GW (G₀W₀@r2SCAN) predicts that In3Ga5P2As6 (R3m, #160) (under biaxial strain of +0.8% in the (0001) plane) has a calculated smallest direct gap of 0.754 eV. SevenNet-l3i5 (machine-learned potential) gives Sr4SeTe3 (Cmmm) a formation energy of -1.8 eV per atom. HSE03 gives GeSi3 (P-4m2, #115) a calculated smallest direct gap of 1.085 eV. r2SCAN gives Ti6InSn (P-6m2, #187) a volume of 18 Å³ per atom.